| compound | symmetry | system | theory | remark | result |
|---|---|---|---|---|---|
| hexagonal aluminum nitride | P6₃mc | cleavage along a (10-10) plane doped with Y at Al sites, WZ phase, Y coverage of the plane 1.62 nm⁻² = 1 per 4 primitive surface cells, cell charge q = 0, interlayer distance at the cut 1.79 Å, both surfaces Al–N terminated | r²SCAN | - | tensile stress across the cleavage plane when rigidly opened by 0.25 Å 35.6 GPa; tensile stress across the cleavage plane when rigidly opened by 0.45 Å 41.5 GPa; tensile stress across the cleavage plane when rigidly opened by 0.65 Å 39.4 GPa; tensile stress across the cleavage plane when rigidly opened by 0.9 Å 32.7 GPa; tensile stress across the cleavage plane when rigidly opened by 1.4 Å 18.5 GPa; tensile stress across the cleavage plane when rigidly opened by 2.2 Å 6.07 GPa |
| cubic copper | Fm-3m | (111) cleavage with H occupying interstitial sites on the fracture plane, 36.17 H atoms/nm² (2 per primitive in-plane cell), charge-neutral supercell, cleaved between atomic layers 2.06 Å apart | r²SCAN | the guests by themselves already part the crystal | tensile stress across the cleavage plane when rigidly opened by 0.25 Å 0.29 GPa; tensile stress across the cleavage plane when rigidly opened by 0.45 Å 0.70 GPa; tensile stress across the cleavage plane when rigidly opened by 0.65 Å 0.83 GPa; tensile stress across the cleavage plane when rigidly opened by 0.9 Å 0.91 GPa; tensile stress across the cleavage plane when rigidly opened by 1.4 Å 0.51 GPa; tensile stress across the cleavage plane when rigidly opened by 2.2 Å 0.20 GPa |
| Al | Fm-3m | cleavage on the (211) plane, cut between atomic planes 0.81 Å apart | r²SCAN | - | tensile stress across the cleavage plane when rigidly opened by 1.05 Å 10.3 GPa; tensile stress across the cleavage plane when rigidly opened by 1.4 Å 7.37 GPa; tensile stress across the cleavage plane when rigidly opened by 1.9 Å 4.71 GPa; tensile stress across the cleavage plane when rigidly opened by 2.6 Å 2.39 GPa; tensile stress across the cleavage plane when rigidly opened by 3.6 Å 0.81 GPa |
| hexagonal cobalt | P6₃/mmc | cleavage along a (0001) plane doped with Zr at Co sites, 4.78 Zr atoms/nm² (1 per 4 primitive surface cells), charge-neutral supercell, cleaved between atomic layers 1.98 Å apart | GGA-PBEsol | - | tensile stress across the cleavage plane when rigidly opened by 0.25 Å 24.8 GPa; tensile stress across the cleavage plane when rigidly opened by 0.45 Å 31.5 GPa; tensile stress across the cleavage plane when rigidly opened by 0.58 Å 32.4 GPa; tensile stress across the cleavage plane when rigidly opened by 0.65 Å 32.1 GPa; tensile stress across the cleavage plane when rigidly opened by 0.9 Å 28.2 GPa; tensile stress across the cleavage plane when rigidly opened by 1.4 Å 17.8 GPa |